DFT results

At the PBE0-D3(BJ) level, gaseous SiH3OC(CF3)(CHC(CF3)(O)) shows a nearest-neighbour C–O distance of 1.210 Å, a max. C-O bond length of 1.31 Å, a nearest-neighbor C-C distance of 1.350 Å, a longest C-C bond length of 1.55 Å, a C–H distance of 1.08 Å and a Si–O distance of 1.70 Å.
At the PBE0-D3(BJ) level, gaseous OCHNCO shows a nearest-neighbour C–O distance of 1.150 Å, a max. C-O bond length of 1.19 Å, a nearest-neighbour C–N distance of 1.220 Å, a max. C-N bond length of 1.40 Å and a C–H distance of 1.10 Å.